First-principles data

| crystal | system | method | remark | result |
|---|---|---|---|---|
| the reaction (Cp)* → CHCHCHCHCH* on Al-terminated Ni2Al3(10-11) | - | harmonic transition-state theory on r²SCAN+rVV10//rev-vdW-DF2 | the same calculation in rev-vdW-DF2 missed its lab check on barriers | log10 k_fwd (s⁻¹) at 200 °C -3.1; log10 k_fwd (s⁻¹) at 300 °C -0.2; log10 k_fwd (s⁻¹) at 400 °C 1.8; log10 kb(300 °C) in s⁻¹, backward reaction 0.1 |
| reaction Sc(cyclo[C(CH2)CHCHCHCH])(MeCp)* → Sc(MeCp)* + cyclo[C(CH2)CHCHCHCH]* on Sc/Si-terminated ScSi(010) (axes c < a < b) | - | harmonic transition-state theory on optB88-vdW//rev-vdW-DF2 | the same calculation in rev-vdW-DF2 missed its lab check on barriers; DFT didn't follow the whole path | log10 k_fwd (s⁻¹) at 200 °C -2.4; log10 k_fwd (s⁻¹) at 300 °C 0.5; log10 k_fwd (s⁻¹) at 400 °C 2.5; log10 kb (s⁻¹ per site, unit coverages) at 300 °C 6.3 |
| reaction Ta(NH3)Cp(CO)2* → Ta(NH2)Cp(CO)2* + H* on N-terminated ε-TaN(10-11) | - | harmonic transition-state theory on optB88-vdW//rev-vdW-DF2 | the same calculation in rev-vdW-DF2 missed its lab check on barriers; a bond is so stretched that an adsorbate may be little more than its pieces; a pose with a barely broken bond is lower | log10 k_fwd (s⁻¹) at 200 °C 6.0; log10 k_fwd (s⁻¹) at 300 °C 7.1; log10 k_fwd (s⁻¹) at 400 °C 7.9 |
| reaction Al(N(CH3)2)3* → Al(N(CH3)2)2* + N(CH3)2* on Al/Ni-terminated NiAl(110) precovered with 3.0 CH2CHCH2 per nm² | surface cell area 1.64 nm² | harmonic transition-state theory on RPBE//rev-vdW-DF2 | the layer rearranges into a higher form than its reference, and a lower one may exist; may be too fast, as any rise to the separated fragments isn't counted; the reactant is unbound in this method, so this means little | log10 k_fwd (s⁻¹) at 200 °C 3.7; log10 k_fwd (s⁻¹) at 300 °C 5.5; log10 k_fwd (s⁻¹) at 400 °C 6.7 |